Relaxed structures from a DFT study of AlH2(acac) adsorbed on Pt(111)

They can include metastable forms and reference structures, such as a clean host or a free molecule. Learned potentials proposed many of the starting structures, and made any amorphous part.

A slab (AlC5H9O2Pt76), relaxed in rev-vdW-DF2 with the first 38 atoms held:
93
Lattice="12.1874 0 0 -6.0937 10.5546 0 0 0 25" pbc="T T F"
Pt 0 0 6
Pt 4.811 0.555 6
Pt 9.622 1.111 6
Pt 2.245 1.667 6
Pt 7.056 2.222 6
Pt -0.321 2.777 6
Pt 4.49 3.333 6
Pt 9.301 3.889 6
Pt 1.924 4.444 6
Pt 6.735 5 6
Pt -0.641 5.555 6
Pt 4.169 6.111 6
Pt -3.207 6.666 6
Pt 1.604 7.222 6
Pt 6.414 7.777 6
Pt -0.962 8.333 6
Pt 3.849 8.888 6
Pt -3.528 9.444 6
Pt 1.283 9.999 6
Pt 3.207 0.37 8.283
Pt 8.018 0.926 8.283
Pt 0.641 1.481 8.283
Pt 5.452 2.037 8.283
Pt 10.263 2.592 8.283
Pt 2.886 3.148 8.283
Pt 7.697 3.703 8.283
Pt 0.321 4.259 8.283
Pt 5.132 4.814 8.283
Pt -2.245 5.37 8.283
Pt 2.566 5.925 8.283
Pt 7.377 6.481 8.283
Pt 0 7.036 8.283
Pt 4.811 7.592 8.283
Pt -2.566 8.147 8.283
Pt 2.245 8.703 8.283
Pt -5.132 9.258 8.283
Pt -0.321 9.814 8.283
Pt 4.49 10.369 8.283
Pt 1.611 0.188 10.54
Pt 11.216 1.298 10.539
Pt 1.287 2.958 10.544
Pt -1.286 4.062 10.538
Pt 8.346 5.179 10.534
Pt 0.979 5.725 10.54
Pt 5.777 6.292 10.531
Pt -1.593 6.841 10.538
Pt 3.212 7.398 10.534
Pt -4.163 7.959 10.539
Pt 0.649 8.512 10.538
Pt 5.454 9.075 10.537
Pt -1.918 9.62 10.522
Pt 2.89 10.185 10.539
Pt 6.426 0.751 10.558
Pt 3.86 1.868 10.566
Pt 8.623 2.405 10.6
Pt 6.09 3.506 10.582
Pt 3.553 4.6 10.581
Pt 0.009 0.004 12.833
Pt 4.795 0.516 12.779
Pt 9.642 1.11 12.842
Pt 2.252 1.669 12.842
Pt -0.303 2.78 12.837
Pt 9.335 3.901 12.844
Pt 1.945 4.44 12.847
Pt 6.768 5.035 12.797
Pt -0.621 5.555 12.833
Pt 4.173 6.122 12.819
Pt -3.184 6.676 12.834
Pt 1.617 7.215 12.833
Pt 6.424 7.794 12.827
Pt -0.945 8.322 12.831
Pt 3.859 8.894 12.835
Pt -3.525 9.444 12.832
Pt 1.301 9.988 12.821
Pt 7.08 2.245 13.014
Pt 4.506 3.337 13.044
H 5.756 1.117 14.872
C 6.263 2.114 14.906
C 5.075 3.108 15.121
H 6.305 4.935 15.142
H 4.583 5.17 15.587
H 9.056 1.663 15.684
C 5.439 4.486 15.665
O 4.085 2.553 15.834
H 8.665 3.362 15.815
C 7.045 2.042 16.17
C 8.475 2.384 16.292
H -1.543 10.342 16.311
H 5.687 4.383 16.738
Al 4.493 1.224 17.015
O 6.382 1.666 17.179
H 8.811 2.367 17.334
H 3.827 1.495 18.425

A slab (AlC5H9O2Pt76), relaxed in rev-vdW-DF2 with the first 38 atoms held:
93
Lattice="12.1874 0 0 -6.0937 10.5546 0 0 0 25" pbc="T T F"
Pt 0 0 6
Pt 4.811 0.555 6
Pt 9.622 1.111 6
Pt 2.245 1.667 6
Pt 7.056 2.222 6
Pt -0.321 2.777 6
Pt 4.49 3.333 6
Pt 9.301 3.889 6
Pt 1.924 4.444 6
Pt 6.735 5 6
Pt -0.641 5.555 6
Pt 4.169 6.111 6
Pt -3.207 6.666 6
Pt 1.604 7.222 6
Pt 6.414 7.777 6
Pt -0.962 8.333 6
Pt 3.849 8.888 6
Pt -3.528 9.444 6
Pt 1.283 9.999 6
Pt 3.207 0.37 8.283
Pt 8.018 0.926 8.283
Pt 0.641 1.481 8.283
Pt 5.452 2.037 8.283
Pt 10.263 2.592 8.283
Pt 2.886 3.148 8.283
Pt 7.697 3.703 8.283
Pt 0.321 4.259 8.283
Pt 5.132 4.814 8.283
Pt -2.245 5.37 8.283
Pt 2.566 5.925 8.283
Pt 7.377 6.481 8.283
Pt 0 7.036 8.283
Pt 4.811 7.592 8.283
Pt -2.566 8.147 8.283
Pt 2.245 8.703 8.283
Pt -5.132 9.258 8.283
Pt -0.321 9.814 8.283
Pt 4.49 10.369 8.283
Pt 1.603 0.19 10.531
Pt 6.421 0.739 10.539
Pt 3.852 1.852 10.54
Pt 1.277 2.958 10.542
Pt 6.104 3.513 10.538
Pt -1.277 4.073 10.541
Pt 3.532 4.627 10.54
Pt 8.34 5.181 10.532
Pt 0.968 5.738 10.542
Pt 5.775 6.294 10.54
Pt -1.601 6.85 10.542
Pt 3.212 7.41 10.539
Pt -4.168 7.965 10.54
Pt 0.65 8.514 10.534
Pt 5.455 9.074 10.537
Pt -1.918 9.629 10.541
Pt 11.197 1.298 10.604
Pt 8.678 2.387 10.587
Pt 2.901 10.201 10.575
Pt 4.82 0.57 12.838
Pt 2.262 1.68 12.837
Pt 7.05 2.24 12.834
Pt 4.497 3.348 12.837
Pt 9.305 3.931 12.814
Pt 1.938 4.454 12.837
Pt 6.739 5.012 12.835
Pt -0.627 5.571 12.839
Pt 4.177 6.117 12.836
Pt -3.198 6.69 12.834
Pt 1.614 7.232 12.837
Pt 6.425 7.78 12.836
Pt -0.954 8.344 12.835
Pt 3.86 8.882 12.831
Pt -3.508 9.453 12.832
Pt 1.278 9.998 12.814
Pt -6.058 10.553 12.815
Pt -0.297 2.801 12.852
Pt 9.644 1.135 13.09
H 8.354 0.14 15.042
H 8.812 3.804 15.019
H 5.91 10.211 15.032
C 9.234 0.826 15.101
H -0.237 1.231 15.79
H -1.882 3.353 15.813
C 10.181 0.085 16.022
C 11.644 0.185 15.956
C 8.745 1.931 16.013
C 9.212 3.322 15.952
H 0.792 9.558 16.336
H 8.889 3.896 16.828
H 6.027 10.3 16.84
O 7.962 1.571 16.946
O 3.541 9.98 16.959
Al 1.721 10.289 17.398
H 1.605 10.208 18.97
